## cubic gadolinium digermanate(331) surface
DFT-r2SCAN results
remark: may be polar
surface energy γ: 1.46 J m-2

## LiLa2AsO6(0001) surface (R-3)
DFT-r2SCAN results
remark: may be polar
surface energy γ: 1.30 J m-2

## Sc6O5F8(100) surface (Cm)
r²SCAN+rVV10 results
surface energy γ: 0.38 J m-2

## TlGa2AlAs4(100) surface (I-4)
DFT-r2SCAN results
surface energy γ: 0.62 J m-2

## NdOs4P12(110) surface (Im-3)
DFT-r2SCAN results
surface energy γ: 1.68 J m-2

## Nb15VMn15Be(21-31) surface (R3m), no spin
DFT-r2SCAN results
surface energy γ: 3.06 J m-2

## Ca2Pd6Si (R-3m), (10-14) surface
DFT-r2SCAN results
surface energy γ: 1.43 J m-2

## NaCoAl4(001) surface (Pmma), no spin
DFT-r2SCAN results
surface energy γ: 0.59 J m-2

## Hf3BO(011) surface (Pnma)
DFT-r2SCAN results
surface energy γ: 2.34 J m-2

## RhSnCl5(10-2) surface (P2_1/c)
DFT-r2SCAN results
surface energy γ: 0.02 J m-2

## YBiO3 (R3c), (11-20) surface
DFT-r2SCAN results
remark: perhaps lowered by a distortion
surface energy γ: 0.88 J m-2

## Zr5Sn3O (P63/mcm), (10-11) surface
DFT-r2SCAN results
surface energy γ: 1.52 J m-2

## Os3Ge3As4 (Im-3m), (211) surface
r²SCAN+rVV10 results
surface energy γ: 1.01 J m-2

## SrCu9Si4(100) surface (I4/mcm)
DFT-r2SCAN results
surface energy γ: 1.52 J m-2

## Sc2RuPt(211) surface (Fm-3m)
DFT-r2SCAN results
surface energy γ: 2.09 J m-2

## IrSiS(100) surface (P2_1/c)
r²SCAN+rVV10 results
surface energy γ: 1.45 J m-2

## Nb2Re4Ni6P11S2 (R3m), (0001) surface, no spin
DFT-r2SCAN results
surface energy γ: 0.05 J m-2

## Mg5TeSe4(001) surface (I4/mmm)
DFT-r2SCAN results
surface energy γ: 0.25 J m-2

## Mg16TcSb7N24 (Pm), (100) surface
DFT-r2SCAN results
remark: may be polar
surface energy γ: 1.46 J m-2

## Cr3Si-type Ti3Pt(321) surface
DFT-r2SCAN results
surface energy γ: 2.22 J m-2

## iron(III) molybdate(01-1) surface (P-1)
r²SCAN+U+rVV10 results
remark: perhaps lowered by a distortion
surface energy γ: 0.40 J m-2

## MgV10Cu7 (Amm2), (001) surface
DFT-r2SCAN results
surface energy γ: 1.39 J m-2

## Y2RuIr3 (R-3m), (01-12) surface
DFT-r2SCAN results
surface energy γ: 2.09 J m-2

## Pt4CuAl(001) surface (C2/m)
DFT-r2SCAN results
surface energy γ: 1.30 J m-2